We ran GLLB-SC on CaPS3 (R-3) and found that its electron effective mass is 0.97 m_e.

When C5H9NO6S (P-1) (-1.5% uniaxial strain along [001]) is calculated with r2SCAN+D3(BJ) (remark: doubtful), the electron effective mass is 4.14 m_e.

We ran rev-vdW-DF2 on ZrMo2O8 (C2/m) (+0.8% uniaxial strain along [001]) and found that its electron effective mass is 1.01 m_e.

When HfO2 (Pa-3) is calculated with vdW-DF, the electron effective mass is 0.67 m_e.

When TlBiF6 (R-3) is calculated with PBEsol, the electron effective mass is 1.56 m_e.

When Al6As5Sb (P3m1) is calculated with r2SCAN, the electron effective mass is 0.32 m_e.

When Pb2SnHf3O9 (Cmmm) is calculated with r2SCAN (remark: doubtful), the electron effective mass is 0.28 m_e.

We ran r2SCAN+D4 on RbMg4Sb3 (P4/mmm) (-0.5% uniaxial strain along [001]) and found that its electron effective mass is 0.37 m_e.

We ran HSE06 on YTaN2O (Pmc2_1) (at 5 GPa) (remark: doubtful) and found that its electron effective mass is 0.94 m_e.

When CdSiCl6 (R-3) is calculated with PBEsol, the electron effective mass is 0.45 m_e.

In experiments on unstrained SnO2 (P42/mnm), the electron mass is 0.3 m_e (density-of-states). We ran HSE06 on rutile SnO2 (P4_2/mnm) (-2.25% biaxial strain in the (100) plane, other dimensions held) and found that its electron effective mass is 0.25 m_e.

We ran GLLB-SC on Mg3TeSe2 (Immm) (remark: doubtful) and found that its electron effective mass is 0.31 m_e.

When Hf2ZrSiO8 (P-42m) is calculated with PBEsol, the electron effective mass is 1.85 m_e.

We ran v2-sregTM on SrS (Pm-3m) (at 1.5 GPa) and found that its electron effective mass is 0.36 m_e.

We ran r2SCAN on Ca3PClBr2 (P4/mmm) (on the lattice of Ca3AsClBr2) and found that its electron effective mass is 0.44 m_e.

We ran BEEF-vdW on CdZrN2 (I4_1/amd) and found that its electron effective mass is 0.20 m_e.